compound; space group; system; theory; average lattice parameter a referred to the host unit cell [angstrom]; mean cell parameter c, normalised to the host cell [angstrom]
aluminum nitride; P6_3mc; periodically ordered alloy containing 1 Y_Al per 6 Al lattice sites, hexagonal wurtzite, P31m-symmetric Al5YN6 simulation cell with no net charge; DFT-PBEsol; 3.235; 5.057